Simulation summary

crystal, symmetry, case, method, volume per atom [A^3/atom]
Sc6InN7, R-3, -, PET-OMat-S (machine-learned potential), 12
BeGaAlSe4, I-4, -0.8% biaxial strain in the (001) plane, PET-OMAD-S (machine-learned potential), 22